Calculated properties

Q: What does r²SCAN+rVV10 give for a Cl atom (bonded to Zr; one of 2 alike) of intact adsorbed ZrCl4 on AlN(0001), with three F for every four top Al atoms (coverage 1.00 per nm²) (remark: the slab has an unscreened polarization field; a bond of the surface opens)?
A: The bond distance R(Cl–Zr) is 2.30 Å and the height relative to the topmost heavy atom of the surface before adsorption is 2.9 Å.

Task: estimate the r²SCAN+rVV10 result for a Cl atom (in Cl3Zr; bonded to Zr) of reacted ZrCl4 (split into Cl3Zr (on Ga and O) and Cl (on Ga)) on clean β-Ga₂O₃(010) surface (adsorbed at a surface density of 0.73 × 10¹⁴ per cm²) (remark: the surface is metastable, as it has a lower form; other products may be lower).
Answer: bond distance R(Cl–Zr) 2.38 Å and height relative to the topmost heavy atom of the surface before adsorption 3.9 Å